DFT results

formula & symmetry & case & method & remark & result \\
\hline
K2AuSb & Cmcm & cadmium substituting for gold, 1 in 8 & PET-MAD-S 1.6 (machine-learned potential) & - & substitutional energy 0.41 eV \\
HgTeSe2 & - & antimony substituting for selenium in a sheet, 1 in 24 & HSE06 & doubtful & ionization energy 5.88 eV \\
CeAgPb & P63mc & (10-10) surface, 4.2 Å film & LDA & - & work function φ 4.38 eV \\
VHf4TaC6 & P1 & neutral antisite vanadium on the hafnium sublattice (site 3 of 4), 36-atom cell & r2SCAN+SOC & - & near-Fermi-level density of states (DOS, window half-width ≈ 0.4 eV) 0.326 states/eV per atom \\
Hf3SnO8 & P2 & sulfur substituting for oxygen (site 1 of 4), 1 in 16 & GGA-PBEsol & - & substitutional energy 4.71 eV \\
La6CN2 & P-1 & - & LDA & - & near-Fermi-level density of states (DOS, window half-width ≈ 0.2 eV) 0.776 states/eV per atom \\
SrPb2F6 & Immm & neutral native strontium interstitial, 36-atom cell, from the pure elements & r²SCAN & - & defect formation energy -1.02 eV \\
Ti4Fe & I4/m & - & r²SCAN & - & near-Fermi-level density of states (DOS, window half-width ≈ 0.2 eV) 1.212 states/eV per atom \\
CrNiP & Pnma & (010) surface, 3.5 Å film & GGA-PBEsol & not the ground state & mean nearest-neighbor separation 2.251 Å; geometric slab thickness excluding atomic radii 2.003 Å; closest atom–atom distance 2.209 Å \\
Rh3InPbS2 & R-3m & neutral lead vacancy defect, 28-atom cell, from the pure elements & HSE06 & doubtful: it includes the strain energy of another functional's geometry & defect formation energy 3.00 eV \\
MgAu5Al & P4/mmm & - & HSE06 & - & near-Fermi-level density of states (DOS, window half-width ≈ 0.4 eV) 0.252 states/eV per atom \\
Ba3InS4Cl & I4/mcm & neutral antisite chlorine on the sulfur sublattice, 36-atom cell & RS-DDH & - & theoretical widest DOS gap near the Fermi level EF 2.260 eV; theoretical HOMO-LUMO gap 1.597 eV; total spin magnetic moment of the cell 1 Bohr magnetons; highest spin magnetic moment among all atomic sites 0.200 Bohr magnetons \\